First-principles data

1. amorphous HfO2/amorphous InGa3Zn2O8 heterostructure, added N atom (bonded to 2 Ga at 1.87 to 1.88 Å, 1 Zn at 2.02 Å and 1 In at 2.17 Å; 6.3 Å into the amorphous InGa3Zn2O8 from the interface) at N on O's site with added H (charge 0; 4.9 Å into the amorphous InGa3Zn2O8 from the interface) in a stack: DFT-HSE06 (remark: one small model of the interface; includes a wider rearrangement of the stack) intrinsic-atomic-orbital (IAO) charge of N (ground state) -1.05 e
2. a-InGaZnO (In:Ga:Zn = 5:1:6), O atom (bonded to 1 In and 3 Zn; 2.95 Å from the defect) at interstitial H (charge -1; as H on metal; nearest metals Zn at 1.7 Å, Zn at 1.8 Å, Zn at 2.9 Å, Zn at 2.9 Å and In at 3.1 Å): HSE06 on r2SCAN geometries (remark: such values missed their lab check; a learned potential made the glass; usually not the lowest form at this charge) quadrupole coupling C_Q of ¹⁷O 1.30 MHz
3. V_O + H near the interface of m-HfO2(001) on amorphous SiO2, 0.7 Å from interface 1, on the monoclinic HfO2 side: DFT-HSE06 (remark: one site in one model; its rebonding leaves an atom further out short of a bond; this method missed its lab check) isotropic Si-29 hyperfine coupling of the atom with the most spin (charge state 0) -1265.1 MHz
4. gas-phase dissociation V(OH)(OEt)3 → V(OH)(OEt)2 + OEt: B2GP-PLYP-D3(BJ)//ωB97X-D3(BJ) (remark: not checked against measurements; a structure keeps a stray imaginary mode) bond dissociation energy at 0 K 3.70 eV